First-principles data

| formula | space group | case | functional | remark | result |
|---|---|---|---|---|---|
| 3C-SiC | F-43m | vacancy of Si next to interstitial H, 3C polytype, charge 0, spin 3/2, about C3v symmetry, nucleus: Si with 4 C at 1.85 to 1.89 Å, 1.85 Å from the atom with the most spin, mean of 6 alike | HSE | a state with opposed spins is lower; not HSE06's ground state | local spin population from Voronoi analysis 0.009 electrons; s-projected spin magnetization within the atom's PAW sphere -0.004 electrons; p-orbital spin population in the atom's PAW sphere -0.009 electrons; integrated d spin density inside the atomic PAW sphere 0.012 electrons |
| diamond cubic silicon | - | substitutional Cd dopant, charge +1, spin 3/2, about Td symmetry, nucleus: Si with 4 Si at 2.33 to 2.36 Å, 3.89 Å from the atom with the most spin, mean of 12 alike | r2SCAN on HSE06 geometries | - | local spin population from Voronoi analysis 0.031 electrons |
| monoclinic HfO2 | P21/c | W on Hf's site, charge +1, spin 1/2, about C1 symmetry, nucleus: Hf with 7 O at 2.04 to 2.28 Å, 3.41 Å from the atom with the most spin | HSE | - | local spin population from Voronoi analysis 0.006 electrons; integrated d spin density inside the atomic PAW sphere 0.005 electrons |